When the neutral Bi vacancy in Bi2HfO4S (P4/mmm) is calculated with r2SCAN meta-GGA (remark: unsure), the net moment change per monovacancy (ΔM_vac) is 0.00 μB.